Within SevenNet-l3i5 (machine-learned potential), La4Ta2O11 (P-1) is found to have a bulk modulus of 129 GPa.
Within r²SCAN, tetragonal CoIn8Y2 (P4/mmm) (using the Sc2CoIn8 cell parameters) is found to have a bulk modulus of 92 GPa.
Within PET-OMAD-S (machine-learned potential), tetragonal Pb9Si2Sn (P-4m2) is found to have a bulk modulus of 34 GPa.
Within PET-MAD-S 1.6 (machine-learned potential), rhombohedral Al2B2GaSb5 (R3m) is found to have a bulk modulus of 63 GPa.
hexagonal GeIrTi (P-6m2) was studied in PBEsol, where its bulk modulus equals 212 GPa.
Within PET-MAD-S 1.6 (machine-learned potential), triclinic BiGe2SbTe5 (P1) is found to have a bulk modulus of 23 GPa.
tetragonal AlMgY2 (P4/mmm) was studied in PBEsol, where its bulk modulus equals 55 GPa.
orthorhombic PbSc (Pnma) was studied in r²SCAN, where its bulk modulus equals 67 GPa.
CsRbBr2Cl4 (R-3m) was studied in PET-MAD-S 1.6 (machine-learned potential), where its bulk modulus equals 12 GPa.
tetragonal Ge3SrZn4 (P4/mmm) was studied in r²SCAN, where its bulk modulus equals 68 GPa.
TaIr2Co (Amm2) (on the lattice of MoIr2Co) was studied in r²SCAN, where its bulk modulus equals 352 GPa.
hexagonal scandium arsenide (P6_3/mmc) was studied in r²SCAN, where its bulk modulus equals 91 GPa.
Within PET-OMat-S (machine-learned potential), tetragonal AuGe3Pd12 (P4/mmm) is found to have a bulk modulus of 153 GPa.
cubic CoIr3 (Pm-3m) was studied in r²SCAN, where its bulk modulus equals 350 GPa.
Fe5PtPdNi (Amm2) was studied in MACE-MPA-0 (machine-learned potential), where its bulk modulus equals 164 GPa.
triclinic Se3Sr2 (P-1) was studied in PET-OMAD-S (machine-learned potential), where its bulk modulus equals 41 GPa.
Within MACE-MPA-0 (machine-learned potential), trigonal CaIO6Tl (P312) is found to have a bulk modulus of 74 GPa.
Within PET-OMat-S+D3(BJ) (machine-learned potential), trigonal S6Se4Sn3Ti2 (P3m1) is found to have a bulk modulus of 38 GPa.
Within PET-OMat-S (machine-learned potential), orthorhombic FeNi3Pt (Cmcm) is found to have a bulk modulus of 184 GPa.
Within PET-OMAD-S (machine-learned potential), PdTe (F-43m) is found to have a bulk modulus of 83 GPa.
monoclinic BrI3Mg4Se2 (Cm) was studied in rVV10, where its bulk modulus equals 27 GPa.
Sc2In2N3F3 (C2) was studied in PET-MAD-S 1.6+D3(BJ) (machine-learned potential), where its bulk modulus equals 119 GPa.
MnPt2Li (Fm-3m) was studied in PBEsol (remark: not the ground state), where its bulk modulus equals 156 GPa.
monoclinic AuGa (P2_1/m) (using the AuAl cell parameters) was studied in PBEsol, where its bulk modulus equals 124 GPa.
Au3GaTe4 (I-42m) was studied in PET-OMat-S (machine-learned potential), where its bulk modulus equals 49 GPa.
monoclinic Cu5NiRh (Cm) was studied in PET-OMat-S (machine-learned potential), where its bulk modulus equals 166 GPa.
tetragonal CMoN3Zr3 (P4/mmm) was studied in HSE06, where its bulk modulus equals 283 GPa.
cubic H6K2Pd (Fm-3m) was studied in r²SCAN, where its bulk modulus equals 17 GPa.
Within MACE-MPA-0 (machine-learned potential), Ti5Ga2C3 (R-3m) is found to have a bulk modulus of 157 GPa.
Within r²SCAN, orthorhombic ClCs2I3Sr (Immm) (using the Cs2CaClI3 cell parameters) is found to have a bulk modulus of 20 GPa.
RuCuC5N6O (I4mm) was studied in PET-OMat-S (machine-learned potential), where its bulk modulus equals 36 GPa.
Within PET-OMAD-S (machine-learned potential), monoclinic BeBiPSn (Cc) is found to have a bulk modulus of 57 GPa.